When orthorhombic Fe5Ni3 (space group C222, No. 21) (under biaxial strain of +2% in the (001) plane, other dimensions fixed) is calculated with GGA-PBEsol, the magnetic moment per atom is 1.84 μ_B/atom. Measurements on unstrained Fe0.625Ni0.375 (alloy) find a saturation moment per atom of 1.914 μB (2 K, mean moment, mainly fcc).

When wolframite-type nickel(II) tungstate (magnetic ordering: ferromagnetic) is calculated with GGA-PBEsol, the magnetic moment per atom is 0.33 μ_B/atom.

When tetragonal La2ZnVO6 (space group P4/mmm, No. 123) (at the lattice parameters of Nd2ZnVO6) is calculated with GGA-PBEsol, the magnetic moment per atom is 0.09 μ_B/atom.

We ran GGA-PBE on thiospinel Sc2MnS4 (uniaxial strain ∥ [001]: +1.6%) and found that its magnetic moment per atom is 0.71 μ_B/atom.

When orthorhombic Na3Li2CrO4 (space group Pmn21, No. 31) is calculated with r²SCAN, the magnetic moment per atom is 0.30 μ_B/atom.

When rhombohedral Ru4Co (space group R-3m, No. 166) is calculated with GGA-PBE, the magnetic moment per atom is 0.30 μ_B/atom.

When monoclinic CoNi5Al6 (space group P2/m, No. 10) (-2.4% biaxial strain parallel to (001)) is calculated with GGA-PBE, the magnetic moment per atom is 0.01 μ_B/atom.

When VWN2Se2 (space group P4/mmm) is calculated with DFT-LDA, the magnetic moment per atom is 0.02 μ_B/atom.

We ran revTPSS on tetragonal BiVSi2S2 (space group P4mm, No. 99) and found that its magnetic moment per atom is 0.19 μ_B/atom.

When CrSe2 (space group P-3m1) is calculated with GGA-PBEsol, the magnetic moment per atom is 0.74 μ_B/atom.

We ran LAK on HfMn (space group P-6m2) (remark: not the ground state) and found that its magnetic moment per atom is 1.58 μ_B/atom.

We ran PBE+U on trigonal Eu2Cu12P7 (space group P-3, No. 147) and found that its magnetic moment per atom is 0.65 μ_B/atom.

We ran r2SCAN+rVV10 on siderite (ferrous carbonate) (at the lattice parameters of MnCO3) and found that its magnetic moment per atom is 0.00 μ_B/atom.

We ran PBE+D3(BJ) on Mo3ReS4Se4 (space group P-6m2) (+2% biaxial strain in the (0001) plane) and found that its magnetic moment per atom is 0.02 μ_B/atom.

When fcc nickel (magnetic ordering: ferromagnetic) is calculated with TPSS, the magnetic moment per atom is 0.63 μ_B/atom. Experiment gives Ni (Fm-3m) a saturation moment per atom of 0.6 μB (bulk).

We ran GGA-PBEsol on L12 FePt3 (space group Pm-3m) (remark: not the ground state) and found that its magnetic moment per atom is 1.07 μ_B/atom. As measured, FePt3 (disordered fcc, Fm-3m) has a saturation moment per atom of 1 μB (disordered by cold working, low temperature).

When tetragonal Sr2ZrRuO6 (space group P4/mmm, No. 123) is calculated with r²SCAN, the magnetic moment per atom is 0.20 μ_B/atom.

We ran GGA-PBEsol on Co5Pd (space group P-3m1) and found that its magnetic moment per atom is 1.40 μ_B/atom.

When trigonal CoNi5O6 (space group P-3m1, No. 164) (+2.4% biaxial strain parallel to (0001)) is calculated with GGA-PBEsol, the magnetic moment per atom is 0.08 μ_B/atom.

We ran PBE+U on Na2MnSiO4 (space group Pmn21) and found that its magnetic moment per atom is 0.62 μ_B/atom.

We ran GGA-PBEsol on tetragonal ZrVSe4 (space group P4/mmm, No. 123) and found that its magnetic moment per atom is 0.32 μ_B/atom.

When tetragonal FeTe (space group P4/nmm) is calculated with rev-vdW-DF2, the magnetic moment per atom is 0.98 μ_B/atom.

We ran r²SCAN on monoclinic Co3SnP4O16 (space group Pm, No. 6) and found that its magnetic moment per atom is 0.12 μ_B/atom.

When rhombohedral CoTiAl2 (space group R3m, No. 160) (at the lattice parameters of CoCuAl2) is calculated with GGA-PBEsol, the magnetic moment per atom is 0.02 μ_B/atom.

We ran LDA+U on hexagonal ordered Ba0.5Sr0.5MnO3 (space group P-6m2, No. 187) (uniaxial strain ∥ [1-100]: -1.2%) (remark: not the ground state) and found that its magnetic moment per atom is 0.60 μ_B/atom.

When tetragonal Co3Cu3Cd2N2 (space group P-4m2, No. 115) (+0.8% biaxial strain parallel to (001)) is calculated with r²SCAN, the magnetic moment per atom is 0.30 μ_B/atom.

We ran PBE+U on CsMnNiF6 (space group Imma) and found that its magnetic moment per atom is 0.22 μ_B/atom.

We ran PW91 on orthorhombic Fe2RuPd2Ni3 (space group Pmm2, No. 25) (-0.75% biaxial strain parallel to (010)) and found that its magnetic moment per atom is 1.21 μ_B/atom.

When monoclinic Co5Pt3Pd2 (space group P2/m, No. 10) (magnetic ordering: ferromagnetic) is calculated with rSCAN, the magnetic moment per atom is 1.20 μ_B/atom.

We ran r2SCAN+rVV10 on rhombohedral LiFeHf2O6 (space group R3, No. 146) and found that its magnetic moment per atom is 0.50 μ_B/atom.

We ran rVV10 on hexagonal MoReTe4 (space group P-6m2, No. 187) (under 1.5 GPa) and found that its magnetic moment per atom is 0.09 μ_B/atom.

We ran GGA-PBE on orthorhombic RuIr2TaO8 (space group Cmm2, No. 35) and found that its magnetic moment per atom is 0.07 μ_B/atom.